Formula & System & Functional & Remark & Quadrupole coupling C_Q of ⁷¹Ga [MHz] & Field-gradient asymmetry η \\
\hline
low-density non-crystalline InGaZnO$_{4}$ (mass density 5.24 g/cm³) & Ga atom (bonded to 4 O; 2.06 Å from the defect) at an O vacancy holding one H (charge +1; as H on metal; the missing O was bonded to 2 Ga and 1 Zn; nearest metals Ga at 1.8 Å, Ga at 2.1 Å, Zn at 2.7 Å, In at 3.6 Å and In at 3.9 Å) & r2SCAN & such values missed their lab check; a learned potential made the glass & 48.2 & 0.07 \\